crystal & case & functional & smallest-magnitude principal value of the ¹⁴N hyperfine tensor [MHz] & principal component of A(¹⁴N) with the second-largest magnitude [MHz] & A(¹⁴N) principal value (largest in magnitude) [MHz] & part of the ¹⁴N hyperfine constant a$_{iso}$ due to core-electron spin polarization [MHz] \\
\hline
2H-AlN & pair made of lithium incorporated on the aluminum sublattice and titanium incorporated on the aluminum sublattice ($\mathrm{Li_{Al}}$–$\mathrm{Ti_{Al}}$), charge -2, spin 1/2, about Cs symmetry, nucleus: N with 3 Al at 1.85 to 1.89 Å and 1 Ti at 2.03 Å, 2.03 Å from the atom with the most spin, mean of 2 alike & DFT-HSE06 & -0.08 & -2.90 & -3.43 & -0.20 \\